ZnCl adsorbed on Ru(0001) with an Zn precoverage of 15.7 nm⁻², cell cross-section 1.02 nm^2; RPBE//rev-vdW-DF2 (remark: the same calculation in rev-vdW-DF2 missed its lab check on clean surfaces; an adsorbed state may be short-lived); change in adsorption energy from the clean surface (positive if weaker) 0.76 eV
Si3H8 on the Co/Si-terminated (100) surface of CoSi at an initial PF3 coverage of 4.3 nm⁻², cell cross-section 1.17 nm^2; RPBE//rev-vdW-DF2 (remark: the same calculation in rev-vdW-DF2 missed its lab check on clean surfaces; an adsorbate has partly split; an adsorbed state may be short-lived; it may split as it lands); change in adsorption energy from the clean surface (positive if weaker) 2.17 eV